Computed values

When NaO2Br in C2/c is calculated with MACE-MPA-0 (machine-learned potential), the bulk modulus is 25 GPa.
When PdCuIn2 in #187 is calculated with PET-OMat-S (machine-learned potential), the bulk modulus is 93 GPa.
We ran PET-OMat-S (machine-learned potential) on GdRhGa in #63 and found that its bulk modulus is 91 GPa.
When NbCo2Cu in #139 is calculated with MACE-MPA-0 (machine-learned potential), the bulk modulus is 203 GPa.
We ran MACE-MPA-0 (machine-learned potential) on Ag2PdAu9 in #12 and found that its bulk modulus is 126 GPa.
When SrCuTiH6 in #216 is calculated with PET-OMat-S (machine-learned potential), the bulk modulus is 55 GPa.
We ran MACE-MPA-0+D3(BJ) (machine-learned potential) on C2H8Cl2N4Se2Zn in #2 and found that its bulk modulus is 14 GPa.
We ran MACE-MPA-0 (machine-learned potential) on ZrTaV2O6 in #146 and found that its bulk modulus is 176 GPa.